crystal, symmetry, functional, density [g/cm^3], energy relative to competing phases [meV per atom], crystal binding energy relative to isolated atoms [eV/atom], experiment
scheelite SrWO₄, No. 88, r2SCAN, 6.33, -122, 6.41, "density 6.372 g/cm³ (tetragonal, X-ray)"